Computed values

compound & system & functional & remark & initial-state O 1s core-level shift (CLS) from the mean O binding energy in the defect-free film [eV] & initial-state O 1s core-level binding energy shift relative to the same atom in the defect-free structure [eV] \\
\hline
Ga-Zn-O in the amorphous phase (Ga:Zn at. ratio 1:5) & O atom (bonded to 1 Ga and 2 Zn; 2.51 Å from the defect) at an O vacancy (charge +2; the missing O was bonded to 1 Ga and 3 Zn; nearest metals Zn at 2.0 Å, Zn at 2.4 Å, Zn at 2.6 Å, Ga at 2.6 Å and Zn at 3.0 Å) & r²SCAN & not checked against measurements; a learned potential made the glass; without the cell's charged background, about 0.2 eV higher per unit of positive charge; with the core hole its sign may differ & 0.14 & 0.08 \\
low-density a-InGaZnO4 (ρ = 5.24 g/cm³) & O atom (bonded to 1 In and 2 Ga; 3.66 Å from the defect) at an O vacancy holding one H (charge -1; as H on metal; the missing O was bonded to 2 In and 1 Zn; nearest metals In at 1.5 Å, In at 1.8 Å, Zn at 2.1 Å, Ga at 3.3 Å and Zn at 3.5 Å) & r²SCAN & not checked against measurements; a learned potential made the glass; it may ionize in a larger cell; metals trap two of the electrons, and in HSE06 such forms are almost never as stable as charge +1; without the cell's charged background, about 0.2 eV higher per unit of positive charge; with the core hole its sign may differ & 0.09 & 0.02 \\
amorphous In-Zn oxide (In:Zn = 1:3) & O atom (bonded to 1 In and 3 Zn; 3.50 Å from the defect) at interstitial H (charge +1; as a hydroxyl; nearest metals Zn at 2.4 Å, Zn at 2.5 Å, Zn at 2.7 Å, In at 2.8 Å and Zn at 3.0 Å) & r²SCAN & not checked against measurements; a learned potential made the glass; without the cell's charged background, about 0.2 eV higher per unit of positive charge; with the core hole its sign may differ & 0.52 & 0.08 \\
amorphous In-Ga-Zn oxide (In:Ga:Zn = 5:1:6) & O atom (bonded to 3 In; 2.91 Å from the defect) at an O vacancy holding one H (charge -1; as H on metal; the missing O was bonded to 3 In and 1 Ga; nearest metals In at 2.2 Å, In at 2.6 Å, Ga at 2.7 Å, In at 2.8 Å and In at 3.3 Å) & r²SCAN & not checked against measurements; a learned potential made the glass; it may ionize in a larger cell; metals trap two of the electrons, and in HSE06 such forms are almost never as stable as charge +1; without the cell's charged background, about 0.2 eV higher per unit of positive charge; with the core hole its sign may differ & -0.73 & -0.12 \\
Ga-Zn-O in the amorphous phase (Ga:Zn at. ratio 1:1) & O atom (bonded to 2 Ga and 1 Zn; 3.37 Å from the defect) at an O vacancy holding two H (charge 0; as two H on metals; the missing O was bonded to 2 Ga and 1 Zn; nearest metals Ga at 1.8 Å, Zn at 2.0 Å, Zn at 3.0 Å, Zn at 3.1 Å and Ga at 3.2 Å) & r²SCAN & not checked against measurements; a learned potential made the glass; includes a lasting rearrangement of the glass; with the core hole its sign may differ & -0.09 & 0.17 \\
amorphous In-Ga-Zn-O (In:Ga:Zn = 2:1:2) & O atom (neighbours Ga at 1.88 Å (which has 4 O), Zn at 1.92 Å (3 O), In at 2.06 Å (4 O); 2.83 Å from the defect) at an O vacancy (charge +2; the missing O was bonded to 2 In and 1 Zn; nearest metals In at 2.2 Å, In at 2.3 Å, Zn at 2.5 Å, Zn at 2.9 Å and Ga at 3.5 Å) & r²SCAN & not checked against measurements; a learned potential made the glass; without the cell's charged background, about 0.2 eV higher per unit of positive charge; with the core hole its sign may differ & 0.73 & 1.12 \\
Ga-Zn-O in the amorphous phase (Ga:Zn at. ratio 2:1) & O atom (bonded to 1 Ga and 2 Zn; 1.66 Å from the defect) at interstitial H (charge +1; as a hydroxyl; nearest metals Ga at 2.4 Å, Zn at 2.5 Å, Ga at 2.5 Å, Ga at 2.6 Å and Zn at 3.3 Å) & r²SCAN & not checked against measurements; a learned potential made the glass; without the cell's charged background, about 0.2 eV higher per unit of positive charge; with the core hole its sign may differ & 0.39 & 0.63 \\
amorphous In-Ga-Zn-O (In:Ga:Zn = 3:2:1) & O atom (bonded to 4 In; 3.38 Å from the defect) at an O vacancy with one H 2.4 Å away (charge -1; as H on metal; the missing O was bonded to 1 In, 1 Ga and 2 Zn; the metals nearest to the vacant site are In at 1.7 Å, In at 1.9 Å, Ga at 2.5 Å, In at 2.5 Å and In at 3.4 Å) & r²SCAN & not checked against measurements; a learned potential made the glass; it may ionize in a larger cell; metals trap two of the electrons, and in HSE06 such forms are almost never as stable as charge +1; without the cell's charged background, about 0.2 eV higher per unit of positive charge; with the core hole its sign may differ & 0.25 & 0.00 \\
amorphous In-Ga-Zn-O (In:Ga:Zn = 1:2:1) & O atom (bonded to 1 In and 2 Ga; 2.92 Å from the defect) at an O vacancy with one H 3.5 Å away (charge -1; as H on metal; the missing O was bonded to 1 In and 2 Ga; the metals nearest to the vacant site are In at 1.5 Å, Ga at 1.7 Å, In at 2.6 Å, Ga at 2.9 Å and Ga at 3.2 Å) & r²SCAN & not checked against measurements; a learned potential made the glass; metals trap two of the electrons, and in HSE06 such forms are almost never as stable as charge +1; without the cell's charged background, about 0.2 eV higher per unit of positive charge; with the core hole its sign may differ & -0.29 & -0.21 \\
In-Zn-O in the amorphous phase (In:Zn at. ratio 1:2) & O atom (bonded to 2 In and 1 Zn; to 3 In and 1 Zn without the defect; 2.91 Å from the defect) at interstitial H (charge +1; as a hydroxyl; nearest metals Zn at 2.5 Å, Zn at 2.5 Å, Zn at 2.7 Å, Zn at 2.7 Å and In at 2.8 Å) & r²SCAN & not checked against measurements; a learned potential made the glass; without the cell's charged background, about 0.2 eV higher per unit of positive charge; with the core hole its sign may differ & -0.15 & 0.01 \\
In-Ga-O in the amorphous phase (In:Ga at. ratio 1:5) & O atom (bonded to 1 In and 2 Ga; 3.22 Å from the defect) at an O vacancy (charge 0; the missing O was bonded to 3 Ga; nearest metals Ga at 1.5 Å, Ga at 1.7 Å, Ga at 1.9 Å, Ga at 3.6 Å and Ga at 3.6 Å) & r²SCAN & not checked against measurements; a learned potential made the glass; with the core hole its sign may differ & -0.09 & -0.03 \\
amorphous form of In2O3 & O atom (bonded to 3 In; 3.48 Å from the defect) at an O vacancy holding two H (charge 0; as two H on metals; the missing O was bonded to 3 In; nearest metals In at 2.2 Å, In at 2.3 Å, In at 2.4 Å, In at 3.2 Å and In at 3.2 Å) & r²SCAN & not checked against measurements; a learned potential made the glass; with the core hole its sign may differ & -0.41 & -0.05 \\
amorphous In-Ga-Zn-O (In:Ga:Zn = 2:1:1) & O atom (bonded to 1 In, 1 Ga and 1 Zn; to 2 In, 1 Ga and 1 Zn without the defect; 2.52 Å from the defect) at an O vacancy with one H 2.9 Å away (charge -1; as H on metal; the missing O was bonded to 2 In, 1 Ga and 1 Zn; the metals nearest to the vacant site are Ga at 1.6 Å, In at 1.9 Å, Zn at 2.3 Å, In at 2.3 Å and Zn at 3.0 Å) & r²SCAN & not checked against measurements; a learned potential made the glass; it may ionize in a larger cell; metals trap two of the electrons, and in HSE06 such forms are almost never as stable as charge +1; without the cell's charged background, about 0.2 eV higher per unit of positive charge; with the core hole its sign may differ & -0.27 & -0.41 \\
Ga-Zn-O in the amorphous phase (Ga:Zn at. ratio 5:1) & O atom (bonded to 3 Ga; 3.98 Å from the defect) at interstitial H (charge -1; as a hydroxyl; nearest metals Ga at 2.3 Å, Ga at 2.5 Å, Ga at 2.6 Å, Zn at 2.7 Å and Ga at 2.9 Å) & r²SCAN & not checked against measurements; a learned potential made the glass; metals trap two of the electrons; without the cell's charged background, about 0.2 eV higher per unit of positive charge; with the core hole its sign may differ & 0.06 & 0.03 \\
amorphous In-Ga-Zn-O (In:Ga:Zn = 2:3:1) & O atom (bonded to 3 In and 1 Ga; 3.90 Å from the defect) at an O vacancy holding two H (charge +2; as one H on metal and a hydroxyl; the missing O was bonded to 2 In and 1 Ga; nearest metals Ga at 1.8 Å, In at 2.1 Å, In at 2.5 Å, Ga at 2.9 Å and Zn at 3.1 Å) & r²SCAN & not checked against measurements; a learned potential made the glass; without the cell's charged background, about 0.2 eV higher per unit of positive charge; with the core hole its sign may differ & -0.04 & 0.10 \\
amorphous In-Ga-Zn-O (In:Ga:Zn = 1:1:4) & O atom (bonded to 2 In and 2 Zn; 2.56 Å from the defect) at an O vacancy holding one H (charge -1; as H on metal; the missing O was bonded to 1 In and 2 Zn; nearest metals Zn at 1.6 Å, Zn at 1.8 Å, In at 1.8 Å, Zn at 2.8 Å and In at 2.9 Å) & r²SCAN & not checked against measurements; a learned potential made the glass; metals trap two of the electrons, and in HSE06 such forms are almost never as stable as charge +1; without the cell's charged background, about 0.2 eV higher per unit of positive charge; with the core hole its sign may differ & 0.13 & -0.30 \\